First-principles data

N + Kr system (two neutral atoms in free space), lowest electronic state found, classical scattering by the repulsive part of the potential, N striking Kr at rest, by laboratory energy
functional: scalar-relativistic r²SCAN
remark: not checked against measurements
nuclear stopping cross section (at 117 eV): 74.3 eV Å²
nuclear stopping cross section (at 350 eV): 130 eV Å²
nuclear stopping cross section (at 1167 eV): 197 eV Å²
nuclear stopping cross section (at 3501 eV): 258 eV Å²

reaction Al(acac)(CH3)* → Al(CH3)* + acac* on Ru(0001), acac: acetylacetonate
functional: optB88-vdW//rev-vdW-DF2
remark: the same calculation in rev-vdW-DF2 missed its lab check
activation barrier from the adsorbed reactant: 1.29 eV

V_O near the Al2O3/Ge(001) interface, 3.5 Å into the amorphous Al2O3 from interface 1, the upper (001) face of Ge against Al2O3, at a site bonded to 3 Al
functional: TASK
remark: one site in one model; one charge is only metastable; includes a wider rearrangement of the stack; not converged with the cell's size; a lower structure may be missing; the same calculation in HSE06 missed its lab check
transition level above valence band of Ge (+2/+1): 2.23 eV
transition level above valence band of Ge (+2/0): 1.40 eV

gas-phase reaction Si(SiCl3)(NMe2)3 → Si(NMe2)3 + SiCl3
functional: ωB97M(2)//PBE0-D3(BJ)
bond dissociation enthalpy at 298 K: 355.5 kJ/mol

Zr + Cs system (two neutral atoms in free space), lowest electronic state found, spin-unrestricted
functional: scalar-relativistic r²SCAN
net number of unpaired spins (0.35 Å apart): 1
net number of unpaired spins (0.4 Å apart): 1
net number of unpaired spins (0.45 Å apart): 1
net number of unpaired spins (0.5 Å apart): 5
net number of unpaired spins (0.6 Å apart): 1
net number of unpaired spins (0.7 Å apart): 1

HfO2(-111) (monoclinic, hydroxylated, 2.3 terminal OH nm⁻² + 2.3 bridging OH nm⁻²), C atom (bonded to 2 C and F) of intact adsorbed hexafluorobutadiene, coverage 0.76 per nm²
functional: HSE06 ΔSCF on r²SCAN+rVV10 geometries
remark: not checked against measurements; a bond of the surface opens
core-level C 1s binding-energy shift (relative to C bonded to 2 C and F in gaseous C4F6): -1.90 eV

bixbyite In2O3 [Ia-3], Ni on In's site, charge 0, spin 1/2, on the In site with 6 O at a mean 2.18 Å, about Ci symmetry, nucleus: Ni with 6 O at 1.96 to 2.18 Å, part of the defect and with the most spin
functional: DFT-HSE06
net spin on the atom (in its Voronoi cell): 1.015 electrons
net s spin on the atom (in its PAW sphere): 0.008 electrons
net p spin on the atom (in its PAW sphere): 0.003 electrons
net d spin on the atom (in its PAW sphere): 0.995 electrons

gas-phase reaction PMe2(SiMe3) → PMe2 + SiMe3
functional: PBE0-D3(BJ)
bond dissociation enthalpy at 298 K: 289.1 kJ/mol
reaction entropy at 298 K and 1 bar: 177 J/(mol K)

monoclinic ZrO2 [P21/c], Ge on Zr's site next to a vacancy of O, charge 0, on the O site with 3 Zr at 2.05 to 2.16 Å
functional: DFT-r2SCAN
Bader charge of O (one atom 4.0 Å from the defect's centre): -1.37 e
Bader charge of Zr (one atom 4.3 Å from the defect's centre): 2.67 e
Bader charge of O (one atom 5.0 Å from the defect's centre): -1.30 e
Bader charge of O (one atom 5.1 Å from the defect's centre): -1.35 e

near-interface H interstitial at Al2O3 on GaN(0001), 3.7 Å into the amorphous Al2O3 from interface 1, the Ga face, (0001), of GaN against Al2O3, bonded to 1 O at charge +1, bonded to 1 Al at charge -1
functional: TASK
remark: one site in one model; shallow levels aren't counted; its depth differs with its charge
stable charge with the Fermi level at the VBM of GaN: 1 e
stable charge with the Fermi level at the CBM of GaN: -1 e

Cl substituting for Ti at the coincidence interface of C54 TiSi2(001) with bcc Ta(110), one solute atom per 1.18 nm², matched at 6:15 surface cells, rotated by 10.7°, Ta strained by 1.6% and 0.2%, with a the shortest axis and c the longest
functional: DFT-r2SCAN
remark: this method missed its lab check; an idealized interface, with no sites tried inside the Ta; the conductor would break within itself first
Rice-Wang change in the work of separation per solute atom (negative if embrittling) (solute on the TiSi2 fracture surface): -2.53 eV
change in the work of separation per area (solute on the TiSi2 fracture surface): -0.34 J/m²

InGaZnO4 [P2/m], oxygen-site vacancy next to substitutional tin on the indium site, with its cations ordered, on the In site with 6 O neighbours at a mean 2.19 Å and the O site with 1 Ga + 3 In neighbours at a mean 2.15 Å, net spin 0 μB at charge +3 and 1 μB at charge +2, in a metastable form at charge +2
functional: DFT-HSE06
remark: one charge is never the lowest (negative U); the pair isn't bound at some charges; one vibration describes it poorly; such values missed their lab check
Huang Rhys factor (charge +3, from the geometry of charge +2): 46
effective phonon energy (charge +3, along the +3/+2 configuration coordinate): 20 meV
effective phonon energy (charge +2, along the +3/+2 configuration coordinate): 18 meV
emission width at 0 K (hole capture at charge +2): 0.38 eV

α-quartz SiO2, silicon-site vacancy next to substitutional phosphorus on the silicon site, charge 0, spin 1/2, about C1 symmetry, nucleus: Si with 4 O at 1.60 to 1.61 Å, 4.16 Å from the atom with the most spin
functional: DFT-HSE06
net spin on the atom (in its Voronoi cell): 0.000 electrons

PO_ads → O_ads + P_ads on the (211) surface of iridium
functional: harmonic transition-state theory on rev-vdW-DF2
remark: this method missed its lab check on barriers
log10 of the forward rate constant in s⁻¹ (200 °C): 4.7
log10 of the forward rate constant in s⁻¹ (300 °C): 6.1
log10 of the forward rate constant in s⁻¹ (400 °C): 7.0
log10 of the backward rate constant in s⁻¹ (300 °C, per site at unit coverages): 2.3

clean RuAl(110), F atom (in F3Si; bonded to Si; one of 2 alike) of reacted SiF4 (split into F3Si (on Ru) and F (on Al and Ru)), coverage 1.00 per nm²
functional: r²SCAN on r²SCAN+rVV10 geometries
remark: other products may be lower
Bader charge of F (ground state): -0.84 e
Bader charge of F (with the core hole, counting its charge): -0.05 e
adsorbate's gain of Bader electrons with the core hole (which overstates the charge transfer): 0.67
range of the initial-state F 1s shifts over the like atoms (highest less lowest): 0.11 eV

(Ba, Nb) co-doped monoclinic ZrO2 (P21/c) with 3.12% Ba and 6.25% Nb on the cation sites, stress-free, one quasi-random Zr29Nb2BaO64 cell
functional: r²SCAN+rVV10
mean Bader charge of Nb: 2.88 e
mean Bader charge of Zr: 2.68 e
mean Bader charge of Ba: 1.54 e
mean Bader charge of O: -1.33 e

GaAs [P63mc], T2-type planar fault (I3) lying on (0001)
functional: PBEsol on r²SCAN geometries
step in an electron's potential energy across the fault (going towards the cation face): 0.003 eV

a Si dangling bond (backed by three C) with added H near the interface of SiO2 on 4H-SiC(11-20), 0.8 Å into the 4H-SiC from interface 1
functional: DFT-r2SCAN
remark: one site in one model; a lower structure may be missing; the same calculation in HSE06 missed its lab check
passivation reaction energy (negative if exothermic) exchanging atoms with H2 molecules (Fermi level at mid-gap of 4H-SiC): -1.57 eV

Ag [Fm-3m], freestanding 0.71-nm-thick (111)-oriented thin film, 3 atomic layers
functional: DFT-r2SCAN
relaxed interlayer spacing (layers 1 and 2 from the top): 2.352 Å
relaxed interlayer spacing (layers 2 and 3 from the top): 2.352 Å

W5Si3 [I4/mcm], vacancies created by randomly removing Si atoms, 6.2 per 100 lattice sites, or 17% of the Si sites
functional: DFT-PBEsol
density of states at the Fermi level: 0.55 states/(eV atom)

amorphous phase of In-Ga-Zn-O with 1:4:1 cation stoichiometry, O atom (neighbours Ga at 1.84 Å (which has 5 O), Ga at 2.09 Å (4 O), Ga at 2.21 Å (6 O), In at 2.27 Å (5 O); 2.27 Å from the defect) at an O vacancy (charge +1; the missing O was bonded to 3 Ga; nearest metals Ga at 1.8 Å, Ga at 2.0 Å, Ga at 2.2 Å, Ga at 3.1 Å and Zn at 3.1 Å)
functional: LAK on r²SCAN geometries
remark: a learned potential made the glass; it may ionize in a larger cell; this form is never the stable one in HSE06
net s spin on the atom (in its PAW sphere): 0.011 electrons
net p spin on the atom (in its PAW sphere): 0.066 electrons

As2Se3 in non-crystalline form, reaction As-Se + H2O → As-OH + H-Se of one molecule with one As-Se bond, at the bond with the lowest transition state found
functional: PBE0-D3(BJ) on r²SCAN+rVV10 geometries
remark: barely checked against measurements; a learned potential made the glass; probably about 0.2 eV too low, to judge by coupled cluster on molecules; the molecule may have easier ways to react
activation barrier (from the molecule's lowest state beside the bond): 0.71 eV

gas-phase reaction e + P(OH)2 → OH⁺ + P(OH) + 2e
functional: B2GP-PLYP-D3(BJ)//ωB97X-D3(BJ)
remark: not checked against measurements
thermochemical threshold energy at 0 K: 16.93 eV

the fifth transition state in the aqueous cleavage of the Sn-O bond of Sn(CH3)(OH)2-OSn(OH)2CH3 (a cluster model of a tin-oxo resist) by two HF, 3 further explicit waters, etchant at 1 mol/L, its parts already together, a path on which the metal first binds the new group; at this point: Sn-O breaks
functional: B3LYP-D4/C-PCM
Sn-O distance (bond to the leaving group): 3.127 Å
magnitude of the imaginary frequency: 54 cm-1

Co(0001) (clean surface), N atom (bonded to 2 H and C, and to Co of the surface) of intact adsorbed aniline, coverage 1.19 per nm²
functional: RPBE ΔSCF on r²SCAN+rVV10 geometries
remark: not checked against measurements
core-level N 1s binding-energy shift (relative to N bonded to 2 H and C in gaseous aniline, after adding the adsorbate-free surface's work function): -0.05 eV

Zr-substituted perovskite SrTiO3 (1 Zr on Ti sites per 4 formula units), (001) film clamped to the lattice of LaNiO3, space group P4, pseudocubic axes a ≤ b
functional: DFT-PBEsol
remark: the same calculation in PBEsol on the r2SCAN+rVV10 structure missed its lab check; for one orientation of the dopants
optical permittivity along a: 5.73
optical permittivity along b: 5.73
optical permittivity along c: 5.27

initially bare InP(110), after adsorbing 4.1 HBr per nm², removal of one surface atom as InBr3(g), 1.47 nm² cell
functional: r²SCAN+rVV10
remark: not checked against measurements; an upper bound
removal energy (at the easiest site found, with any ligands taken from the surface): 4.40 eV

fluorinated α-Al2O3(0001), with 15.3 bridging F per nm², etch step *AlF3 + *O + HF(g) + HF(g) → *AlF3-F + *O-H + HF(g) (HF splitting its H-F bond over AlF3 and O, with a second HF as the proton's relay), 1.37 nm² cell
functional: r²SCAN+rVV10
Bader charge of the reacting O atom at the transition state: -1.60 e
Bader charge of the reacting Al atom at the transition state: 2.63 e

ABC-type thermal ALD of RuSi (A = Ru(CO)5, B = SiHCl3, C = H2) on the Ru/Si termination of CsCl-type RuSi(110), doses: 10 Pa for 2 s then 100 Pa for 10 s then 100 Pa for 10 s, with 5 s purges
functional: a mean-field microkinetic model on r²SCAN+rVV10//rev-vdW-DF2 (worse than guessing on published processes)
remark: this model missed its lab check; growth from the precursor alone may be false; the model has no sink for the precursor's carbon, so any that stays limits growth; unlimited, CVD-like growth from an endless supply of gas, off the film's composition
net Ru growth per cycle (300 °C): 7100 atoms/nm²
net Si growth per cycle (300 °C): 4.0 atoms/nm²

reaction CuHCl(g) → CuCl(g) + H(g)
functional: r²SCAN-D4//ωB97X-D3(BJ)
remark: not checked against measurements; the double hybrid and the other functionals disagree
bond dissociation energy at 0 K: 1.71 eV

Si(100)-(2×1) passivated with one H per dimer atom (two per dimer), etch step H2O2(g) → H2O (near the surface, with no covalent bond to it) + O (on the site's own Si and its neighbour Si), with the surface's Si-Si parted (the first reaction of H2O2 near the Si-Si back bond of (*O)(*Si)(*SiH)SiH; O inserted in one of its back bonds), 1.18 nm² cell
functional: rev-vdW-DF2//r²SCAN+rVV10
remark: not checked against measurements
adsorption energy before reaction (negative if bound): -0.31 eV
reaction energy (from the separated reactants to the product): -5.47 eV

decomposition of chemisorbed or physisorbed AlClI to surface-bound AlI and Cl on Al/Ni-terminated NiAl(110)
functional: rev-vdW-DF2
remark: this method missed its lab check
activation barrier from the adsorbed reactant: 0.49 eV